Compound	Symmetry	System	Functional	Result	experiment
BeCl2	I-43m	-	r2SCAN0	theoretical E_g 9.2 eV	-
As1 Fe7	#139	transition: Curie	PBE disordered spins, mean field	mean-field Curie temperature from disordered local moments 1325 K	-
tetragonal MnV2O4	#88	-	r2SCAN+U	formation energy per atom -2.4 eV atom⁻¹	-
Cs4CrP2I2	P2/m	-	r2SCAN+rVV10	largest atom-resolved magnetic moment 1.59 μ_B; μ_0M_s 0.00 T; energy of the lowest non-ferromagnetic order relative to the ferromagnetic state -60 meV per magnetic atom	-
Nb1 S2 Sn1	#194	-	DFT-PBE	theoretical density 5.34 g/cc; energy relative to the most stable decomposition products -5 meV/atom; atomisation energy per atom 4.97 eV atom⁻¹; total density of states (TDOS) at E_F 0.282 per eV per atom	density 5.51 g/cm³ (X-ray density, X-ray powder diffraction)
La2 Os7	#166	spin-paired calculation	DFT-r2SCAN	V/N 18 Å3/atom	-
PbSnS3	P21/m	-	DFT-r2SCAN	V/N 26 Å3/atom	-
Au1 Ga1 Hf1	#216	-	DFT-HSE06	theoretical E_g 0.8 eV	-
potassium hexabromoplatinate(IV) (K2PtBr6)	#14	-	DFT-PBE	magnetization M 0.0 Bohr magnetons per atom	-
Al1 Re3 Sc2	#194	-	DFT-r2SCAN	formation energy per atom -0.4 eV atom⁻¹	-
Nb2W5Co6	R3m	-	DFT-r2SCAN	B_0 292 GPa	-
KTaSe3	P63mc	-	DFT-HSE06	theoretical E_g 0.2 eV	-